Calculations on W on Ta's site in CsBa2Ta3O10 in P4/mmm (site 2h at 0.5 0.5 0.21, in the growth that favours it most) with r2SCAN with HSE06 band edges (remark: further charges may be stable) yield an E_form at the VBM (q = +1) of -2.75 eV and an E_form at the VBM (q = 0) of 0.26 eV.

Calculations on a native gallium interstitial (Ga_i) in Ca6GaN5 in P63/mcm (at the chemical potential limit most favorable to the defect) with r2SCAN with HSE06 band edges (remark: further charges may be stable) yield an E_form at the VBM (q = +2) of -0.29 eV.

With r2SCAN with HSE06 band edges, we obtain for iron substituting for magnesium (FeMg) in Mg2GaSbN4 in Pmn21 (in equilibrium with the host's decomposition products) an E_form at the VBM (q = +3) of -0.69 eV, an E_form at the VBM (q = +2) of -1.03 eV and an E_form at the VBM (q = +1) of -0.88 eV.

With r2SCAN with HSE06 band edges, we obtain for a native zirconium interstitial (Zr_i) in cubic barium zirconium oxide (at the chemical potential limit most favorable to the defect) an E_form at the VBM (q = +4) of -9.13 eV, an E_form at the VBM (q = +3) of -5.29 eV, an E_form at the VBM (q = +2) of -1.32 eV and an E_form at the VBM (q = -2) of 15.43 eV.

With r2SCAN+rVV10 with HSE06 band edges, we obtain for gadolinium substituting for calcium (GdCa) in Ca3In2As4 in Pnnm (under growth conditions most conducive to the defect, on the 2a site at (0, 0, 0)) an E_form at the VBM (q = +1) of 0.16 eV and an E_form at the VBM (q = 0) of 1.03 eV.

With r2SCAN+rVV10 with HSE06 band edges, we obtain for manganese substituting for copper (MnCu) in Cu2MoSe4 in P-42m (at the chemical potential limit most favorable to the defect) an E_form at the VBM (q = +1) of 1.03 eV and an E_form at the VBM (q = 0) of 1.21 eV.

With r2SCAN with HSE06 band edges, we obtain for the titanium vacancy (VTi) in pyrochlore thulium dititanate (at the chemical potential limit most favorable to the defect) an E_form at the VBM (q = +3) of 1.17 eV.

Calculations on Ba on Ca's site in Ba2CaTeO6 in Fm-3m (in the growth that favours it most) with r2SCAN with HSE06 band edges (remark: further charges may be stable) yield an E_form at the VBM (q = +1) of 0.50 eV and an E_form at the VBM (q = 0) of 1.20 eV.

With r2SCAN with HSE06 band edges, we obtain for europium substituting for strontium (EuSr) in Sr2ZnN2 in I4/mmm (at the chemical potential limit most favorable to the defect) (remark: further charges may be stable) an E_form at the VBM (q = +2) of -0.56 eV, an E_form at the VBM (q = +1) of -0.80 eV and an E_form at the VBM (q = 0) of 0.22 eV.

With r2SCAN with HSE06 band edges, we obtain for niobium substituting for titanium (NbTi) in CsNaTiO3 in Cmcm (at the chemical potential limit most favorable to the defect) (remark: further charges may be stable) an E_form at the VBM (q = +1) of -3.30 eV and an E_form at the VBM (q = 0) of 0.92 eV.

With r2SCAN with HSE06 band edges, we obtain for interstitial hydrogen (H_i) in rhombohedral barium bismuth oxide (at the chemical potential limit most favorable to the defect) (remark: further charges may be stable) an E_form at the VBM (q = +1) of 0.24 eV.

With r2SCAN with HSE06 band edges, we obtain for manganese substituting for indium (MnIn) in In6MoO12 in R-3 (at the chemical potential limit most favorable to the defect) an E_form at the VBM (q = 0) of 0.33 eV.

Calculations on niobium substituting for hafnium (NbHf) in hafnium titanate in P-1 (at the chemical potential limit most favorable to the defect) with r2SCAN with HSE06 band edges yield an E_form at the VBM (q = +1) of -3.36 eV, an E_form at the VBM (q = 0) of 0.58 eV and an E_form at the VBM (q = -1) of 4.80 eV.

With r2SCAN with HSE06 band edges, we obtain for a gallium antisite on the nitrogen site (GaN) in cubic gallium mononitride (at the chemical potential limit most favorable to the defect) (remark: further charges may be stable) an E_form at the VBM (q = +4) of 1.22 eV.

Calculations on lanthanum substituting for barium (LaBa) in Ba2ZrTiO6 in Fm-3m (at the chemical potential limit most favorable to the defect) with r2SCAN with HSE06 band edges (remark: further charges may be stable) yield an E_form at the VBM (q = +1) of -3.00 eV and an E_form at the VBM (q = 0) of 0.80 eV.

With r2SCAN+rVV10 with HSE06 band edges, we obtain for a native germanium interstitial (Ge_i) in Hg2GeO4 in Fddd (in equilibrium with the host's decomposition products) (remark: further charges may be stable) an E_form at the VBM (q = +4) of -1.56 eV and an E_form at the VBM (q = +3) of 0.30 eV.